DFT results

Pnma NiSi(001) on Pnma Sr2Si(100) was studied in r2SCAN+rVV10 with HSE06 band edges (remark: this method failed a lab check: a barrier's change between two metals on one substrate), where its n-type barrier height equals -0.03 eV and its p-type barrier height equals 0.83 eV.